[r²SCAN] Ba₂FeNi₃P₈ (space group P4̄m2): ρ = 5.095 g/cc, ⟨dNN⟩ = 2.353 Å, unit-cell edge length a = 6.566 Å, length of lattice vector c = 5.704 Å, Fe-site bond length averaged over the 4 nearest neighbours = 2.195 Å